Calculated properties

silicon dangling bond back-bonded to three silicon atoms near the interface of Al₂O₃ with Si(001), 0.9 Å into the Si from interface 1, the upper (001) face of Si against Al2O3, total charge 0, reaction: Si-H + H2O → Si-OH + H2
functional: r²SCAN
remark: one path at one site in one model; a route with other bond changes is lower; only H's modes are counted; not checked against measurements
zero-point vibrational energy (ZPVE) correction to the forward barrier height, with H: -0.161 eV
ZPE(TS) − ZPE(initial state), D isotope: -0.114 eV
ZPE correction to the reverse activation energy (H): -0.044 eV
ZPE correction to the reverse activation energy (D): -0.031 eV
ΔE_ZPE (reaction, H): -0.117 eV
ZPE correction to the reaction energy (D): -0.083 eV

Si dangling bond with three Si back-bonds near the SiO₂/Si₀.₇₅Ge₀.₂₅(001) interface, the Si₀.₇₅Ge₀.₂₅ strained to Si, 0.8 Å into the Si0.75Ge0.25 from interface 2, total charge +1, reaction: Si-H → bare Si + H in a nearby bond
functional: r²SCAN
remark: one path at one site in one model; the products have a lower arrangement; only H's modes are counted; the same calculation in HSE06 missed its lab check
zero-point vibrational energy (ZPVE) correction to the forward barrier height, with H: -0.067 eV
ZPE(TS) − ZPE(initial state), D isotope: -0.047 eV
ZPE correction to the reverse activation energy (H): -0.057 eV
ZPE correction to the reverse activation energy (D): -0.041 eV
ΔE_ZPE (reaction, H): -0.010 eV
ZPE correction to the reaction energy (D): -0.007 eV

an N dangling bond (backed by two Ga and one Al) near the interface of Al2O3 on Al0.25Ga0.75N(0001), 1.1 Å into the Al0.25Ga0.75N from interface 2, the N face, (000-1), of Al0.25Ga0.75N against Al2O3, total charge +1, reaction: among the atoms of N-H + H on an anion, a step that breaks N-H and O-H and forms N-H and O-H
functional: r²SCAN
remark: one path at one site in one model; a more direct path may be much lower; more than one step, with one saddle converged; only H's modes are counted; not checked against measurements
zero-point vibrational energy (ZPVE) correction to the forward barrier height, with H: -0.163 eV
ZPE(TS) − ZPE(initial state), D isotope: -0.115 eV
ZPE correction to the reverse activation energy (H): -0.163 eV
ZPE correction to the reverse activation energy (D): -0.115 eV
ΔE_ZPE (reaction, H): 0.000 eV
ZPE correction to the reaction energy (D): 0.000 eV

V_O near the a-HfO₂/a-InGaZn₄O₇ interface, 1.0 Å into the amorphous HfO2 from interface 1, total charge +2, reaction: H in the O vacancy + H on a nearby anion → the vacancy + H2
functional: r²SCAN
remark: one path at one site in one model; only H's modes are counted; not checked against measurements
zero-point vibrational energy (ZPVE) correction to the forward barrier height, with H: -0.104 eV
ZPE(TS) − ZPE(initial state), D isotope: -0.073 eV
ZPE correction to the reverse activation energy (H): -0.041 eV
ZPE correction to the reverse activation energy (D): -0.029 eV
ΔE_ZPE (reaction, H): -0.062 eV
ZPE correction to the reaction energy (D): -0.044 eV

•N≡Ga3 center near the SiO₂ interface with polar GaN surfaces, 0.9 Å into the GaN from interface 2, the N face, (000-1), of GaN against SiO2, total charge 0, reaction: N• + H2 → N-H + H
functional: r²SCAN
remark: one path at one site in one model; a higher saddle may be missing; only H's modes are counted; not checked against measurements
zero-point vibrational energy (ZPVE) correction to the forward barrier height, with H: 0.070 eV
ZPE(TS) − ZPE(initial state), D isotope: 0.049 eV
ZPE correction to the reverse activation energy (H): 0.050 eV
ZPE correction to the reverse activation energy (D): 0.035 eV
ΔE_ZPE (reaction, H): 0.020 eV
ZPE correction to the reaction energy (D): 0.014 eV

V_O defect in the interface region of GeO₂ on Ge(001), 0.6 Å into the amorphous GeO2 from interface 1, total charge 0, reaction: Ge-Ge + HF → Ge-F + H-Ge
functional: r²SCAN
remark: one path at one site in one model; the bonds that change differ from those named; may include a change elsewhere in the stack; the products have a lower arrangement; only H's modes are counted, with one too many at the saddle; not checked against measurements
zero-point vibrational energy (ZPVE) correction to the forward barrier height, with H: -0.040 eV
ZPE(TS) − ZPE(initial state), D isotope: -0.028 eV
ZPE correction to the reverse activation energy (H): 0.023 eV
ZPE correction to the reverse activation energy (D): 0.017 eV
ΔE_ZPE (reaction, H): -0.063 eV
ZPE correction to the reaction energy (D): -0.045 eV

V_O near the a-Al₂O₃/a-InGaZn₄O₇ interface, 1.3 Å into the amorphous Al2O3 from interface 2, total charge +1, reaction: H in the O vacancy → the vacancy + H on a nearby anion
functional: r²SCAN
remark: one path at one site in one model; the products have a lower arrangement; only H's modes are counted; not checked against measurements
zero-point vibrational energy (ZPVE) correction to the forward barrier height, with H: -0.080 eV
ZPE(TS) − ZPE(initial state), D isotope: -0.056 eV
ZPE correction to the reverse activation energy (H): -0.158 eV
ZPE correction to the reverse activation energy (D): -0.112 eV
ΔE_ZPE (reaction, H): 0.078 eV
ZPE correction to the reaction energy (D): 0.055 eV

N_2O≡Si dangling bond near the Si(001)/Si₂N₂O interface, 3.5 Å into the amorphous Si2N2O from interface 1, total charge +1, reaction: among the atoms of Si-H + H on an anion, a step that breaks O-H and forms H-H
functional: r²SCAN
remark: one path at one site in one model; a more direct path may be much lower; the H2 is bound to the site; the end was held apart, and is no minimum; a doubtful saddle; no saddle lies above both ends; only H's modes are counted; not checked against measurements
zero-point vibrational energy (ZPVE) correction to the forward barrier height, with H: -0.099 eV
ZPE(TS) − ZPE(initial state), D isotope: -0.070 eV
ZPE correction to the reverse activation energy (H): 0.000 eV
ZPE correction to the reverse activation energy (D): 0.000 eV
ΔE_ZPE (reaction, H): -0.099 eV
ZPE correction to the reaction energy (D): -0.070 eV

Si dangling bond with mixed back-bonding (two O, one Si) near SiO₂-covered Si(001), model 2, 0.9 Å into the amorphous SiO2 from interface 1, total charge 0, reaction: Si• + H2O → Si-OH + H
functional: r²SCAN
remark: one path at one site in one model; the bonds that change differ from those named; only H's modes are counted; not checked against measurements
zero-point vibrational energy (ZPVE) correction to the forward barrier height, with H: -0.269 eV
ZPE(TS) − ZPE(initial state), D isotope: -0.190 eV
ZPE correction to the reverse activation energy (H): 0.017 eV
ZPE correction to the reverse activation energy (D): 0.012 eV
ΔE_ZPE (reaction, H): -0.286 eV
ZPE correction to the reaction energy (D): -0.202 eV

a Si dangling bond (backed by two N and one O) near the interface of Si4O5N2 on Si(001), 4.1 Å into the amorphous Si4O5N2 from interface 1, total charge 0, reaction: Si• + HCl → Si-Cl + H
functional: r²SCAN
remark: one path at one site in one model; the released atom ends up bonded, not free; a doubtful saddle; no saddle lies above both ends; only H's modes are counted; not checked against measurements
zero-point vibrational energy (ZPVE) correction to the forward barrier height, with H: 0.000 eV
ZPE(TS) − ZPE(initial state), D isotope: 0.000 eV
ZPE correction to the reverse activation energy (H): -0.047 eV
ZPE correction to the reverse activation energy (D): -0.033 eV
ΔE_ZPE (reaction, H): 0.047 eV
ZPE correction to the reaction energy (D): 0.033 eV

a Si dangling bond (backed by one Ge, one O and one Si) near the interface of HfO2/SiO2 on Si0.75Ge0.25(001) strained to Si, 0.6 Å into the Si0.75Ge0.25 from interface 1, the upper (001) face of Si0.75Ge0.25 against SiO2, total charge 0, reaction: Si• + NH3 → Si-NH2 + H
functional: r²SCAN
remark: one path at one site in one model; the bonds that change differ from those named; the released atom ends up bonded, not free; the products have a lower arrangement; only H's modes are counted; not checked against measurements
zero-point vibrational energy (ZPVE) correction to the forward barrier height, with H: -0.228 eV
ZPE(TS) − ZPE(initial state), D isotope: -0.161 eV
ZPE correction to the reverse activation energy (H): -0.075 eV
ZPE correction to the reverse activation energy (D): -0.053 eV
ΔE_ZPE (reaction, H): -0.153 eV
ZPE correction to the reaction energy (D): -0.109 eV

an O vacancy near the interface of amorphous Al2O3 on amorphous SiO2, 0.9 Å into the amorphous SiO2 from interface 1, total charge 0, reaction: Si-Si + H2 → Si-H + H-Si
functional: r²SCAN
remark: one path at one site in one model; only H's modes are counted; not checked against measurements
zero-point vibrational energy (ZPVE) correction to the forward barrier height, with H: 0.069 eV
ZPE(TS) − ZPE(initial state), D isotope: 0.049 eV
ZPE correction to the reverse activation energy (H): -0.103 eV
ZPE correction to the reverse activation energy (D): -0.073 eV
ΔE_ZPE (reaction, H): 0.172 eV
ZPE correction to the reaction energy (D): 0.122 eV

an N vacancy near the interface of Si3N4 on the polar faces of GaN, 1.5 Å into the amorphous Si3N4 from interface 1, the Ga face, (0001), of GaN against Si3N4, total charge +2, reaction: H in the N vacancy → the vacancy + H on a nearby anion
functional: r²SCAN
remark: one path at one site in one model; only H's modes are counted; not checked against measurements
zero-point vibrational energy (ZPVE) correction to the forward barrier height, with H: -0.092 eV
ZPE(TS) − ZPE(initial state), D isotope: -0.065 eV
ZPE correction to the reverse activation energy (H): -0.191 eV
ZPE correction to the reverse activation energy (D): -0.135 eV
ΔE_ZPE (reaction, H): 0.099 eV
ZPE correction to the reaction energy (D): 0.070 eV

an N vacancy near the interface of Si3N4 on the polar faces of Al0.25Ga0.75N, 1.4 Å into the Al0.25Ga0.75N from interface 1, the metal face, (0001), of Al0.25Ga0.75N against Si3N4, total charge +2, reaction: H in the N vacancy → the vacancy + H on a nearby anion
functional: r²SCAN
remark: one path at one site in one model; the products have a lower arrangement; only H's modes are counted; not checked against measurements
zero-point vibrational energy (ZPVE) correction to the forward barrier height, with H: -0.006 eV
ZPE(TS) − ZPE(initial state), D isotope: -0.004 eV
ZPE correction to the reverse activation energy (H): -0.156 eV
ZPE correction to the reverse activation energy (D): -0.110 eV
ΔE_ZPE (reaction, H): 0.150 eV
ZPE correction to the reaction energy (D): 0.106 eV

SiO₂ on strained Si₀.₅Ge₀.₅(001), lattice-matched in-plane to Si, Si dangling bond (backed by two Si and one Ge, a model of the Pb1 centre) near the interface, 1.0 Å into the Si0.5Ge0.5 from interface 1, total charge 0, reaction: Si• + H2 → Si-H + H
functional: r²SCAN
remark: one path at one site in one model; only H's modes are counted; the same calculation in HSE06 missed its lab check
zero-point vibrational energy (ZPVE) correction to the forward barrier height, with H: -0.129 eV
ZPE(TS) − ZPE(initial state), D isotope: -0.092 eV
ZPE correction to the reverse activation energy (H): 0.009 eV
ZPE correction to the reverse activation energy (D): 0.006 eV
ΔE_ZPE (reaction, H): -0.138 eV
ZPE correction to the reaction energy (D): -0.098 eV

near-interface trivalent germanium (two Ge back bonds, one O back bond), Al₂O₃ on Ge(001), 0.3 Å into the Ge from interface 2, the lower (001) face of Ge against Al2O3, total charge 0, reaction: Ge• + H2 → Ge-H + H
functional: r²SCAN
remark: one path at one site in one model; the released atom ends up bonded, not free; an end point may not be fully relaxed; more than one step, with one saddle converged; the path dips below its start; only H's modes are counted, with one too many at the saddle; not checked against measurements
zero-point vibrational energy (ZPVE) correction to the forward barrier height, with H: -0.064 eV
ZPE(TS) − ZPE(initial state), D isotope: -0.045 eV
ZPE correction to the reverse activation energy (H): -0.071 eV
ZPE correction to the reverse activation energy (D): -0.050 eV
ΔE_ZPE (reaction, H): 0.007 eV
ZPE correction to the reaction energy (D): 0.005 eV